Compound  Symmetry  Functional  Remark  Result
orthorhombic aluminum thiophosphate  I222  r2SCAN+rVV10  -  effective hole mass mh* along the direction of largest mass 3.934 mₑ; splitting between the top two valence bands at the VBM 0.99 eV
orthorhombic HfGeTe4  Cmc2_1  r2SCAN+rVV10  -  effective hole mass mh* along the direction of largest mass 0.88 mₑ; splitting between the top two valence bands at the VBM 0.30 eV; smallest splitting between the lowest and next conduction bands near the conduction band minimum 0.00 eV; minimum splitting between the top two valence bands near the VBM 0.20 eV; mean in-plane effective mass of holes mh* 0.44 mₑ
LiCaSb  Pnma  DFT (r2SCAN)  -  effective hole mass mh* along the direction of largest mass 0.71 mₑ; splitting between the top two valence bands at the VBM 0.19 eV; smallest splitting between the lowest and next conduction bands near the conduction band minimum 0.00 eV; minimum splitting between the top two valence bands near the VBM 0.12 eV; abs(Ec↑ − Ec↓) 0.00 eV; splitting between the spin-up and spin-down valence band maxima 0.00 eV
tetragonal Tl3ReO5  I4mm  DFT (r2SCAN)  -  effective hole mass mh* along the direction of largest mass 3.04 mₑ; splitting between the top two valence bands at the VBM 0.34 eV; smallest splitting between the lowest and next conduction bands near the conduction band minimum 0.79 eV; minimum splitting between the top two valence bands near the VBM 0.13 eV; abs(Ec↑ − Ec↓) 0.00 eV; splitting between the spin-up and spin-down valence band maxima 0.00 eV
rhombohedral Ca2AsI  R-3m  DFT (r2SCAN)  -  effective hole mass mh* along the direction of largest mass 2.49 mₑ; splitting between the top two valence bands at the VBM 0.00 eV; smallest splitting between the lowest and next conduction bands near the conduction band minimum 1.32 eV; minimum splitting between the top two valence bands near the VBM 0.00 eV
lithium niobate-type zinc metagermanate  -  DFT (r2SCAN)  -  effective hole mass mh* along the direction of largest mass 4.52 mₑ; splitting between the top two valence bands at the VBM 0.00 eV; smallest splitting between the lowest and next conduction bands near the conduction band minimum 3.69 eV; minimum splitting between the top two valence bands near the VBM 0.00 eV
rhombohedral ZnBeP2Se6  R3  r2SCAN+rVV10  or more  effective hole mass mh* along the direction of largest mass 50 mₑ
rhombohedral ordered AgBr0.5Cl0.5  R-3m  DFT (r2SCAN)  -  effective hole mass mh* along the direction of largest mass 0.88 mₑ; splitting between the top two valence bands at the VBM 0.00 eV; smallest splitting between the lowest and next conduction bands near the conduction band minimum 2.96 eV; minimum splitting between the top two valence bands near the VBM 0.00 eV
cotunnite-type lead(II) bromide  -  DFT (r2SCAN)  -  effective hole mass mh* along the direction of largest mass 3.12 mₑ; splitting between the top two valence bands at the VBM 0.08 eV; smallest splitting between the lowest and next conduction bands near the conduction band minimum 0.00 eV; minimum splitting between the top two valence bands near the VBM 0.00 eV; mean m* of the heavier charge carrier (r²SCAN) 1.86 mₑ; heavier-to-lighter carrier mean effective mass ratio (r2SCAN) 2.31
CaLu2S4  C2/m  DFT (r2SCAN)  -  effective hole mass mh* along the direction of largest mass 2.29 mₑ; splitting between the top two valence bands at the VBM 0.00 eV; smallest splitting between the lowest and next conduction bands near the conduction band minimum 0.69 eV; minimum splitting between the top two valence bands near the VBM 0.00 eV
kesterite Ag2ZnGeS4  I-4  DFT (r2SCAN)  -  effective hole mass mh* along the direction of largest mass 1.25 mₑ; splitting between the top two valence bands at the VBM 0.22 eV; smallest splitting between the lowest and next conduction bands near the conduction band minimum 1.50 eV; minimum splitting between the top two valence bands near the VBM 0.16 eV; abs(Ec↑ − Ec↓) 0.00 eV; splitting between the spin-up and spin-down valence band maxima 0.00 eV
rhombohedral YInS3  R3m  r2SCAN+rVV10  -  effective hole mass mh* along the direction of largest mass 1.70 mₑ; splitting between the top two valence bands at the VBM 0.00 eV; smallest splitting between the lowest and next conduction bands near the conduction band minimum 2.60 eV; minimum splitting between the top two valence bands near the VBM 0.00 eV; abs(Ec↑ − Ec↓) 0.00 eV; splitting between the spin-up and spin-down valence band maxima 0.00 eV
rhombohedral selenium disulfide  R-3m  DFT (r2SCAN)  -  effective hole mass mh* along the direction of largest mass 1.38 mₑ; splitting between the top two valence bands at the VBM 1.00 eV; smallest splitting between the lowest and next conduction bands near the conduction band minimum 0.65 eV; minimum splitting between the top two valence bands near the VBM 0.70 eV; mean in-plane me* (r²SCAN) 0.13 mₑ
rhombohedral Ba3SnS4  R3m  r2SCAN+rVV10  -  effective hole mass mh* along the direction of largest mass 0.50 mₑ; splitting between the top two valence bands at the VBM 2.15 eV; smallest splitting between the lowest and next conduction bands near the conduction band minimum 0.00 eV; minimum splitting between the top two valence bands near the VBM 1.97 eV
rhombohedral TlYTe2  R-3m  r2SCAN+rVV10  -  effective hole mass mh* along the direction of largest mass 0.27 mₑ; splitting between the top two valence bands at the VBM 1.02 eV; smallest splitting between the lowest and next conduction bands near the conduction band minimum 0.51 eV; minimum splitting between the top two valence bands near the VBM 0.93 eV
tetragonal Zn4GaPS4  I-4  DFT (r2SCAN)  -  effective hole mass mh* along the direction of largest mass 0.92 mₑ; splitting between the top two valence bands at the VBM 0.00 eV; smallest vertical energy difference between the electron band and the next band near the CB edge 2.22 eV; minimum splitting between the top two valence bands near the VBM 0.00 eV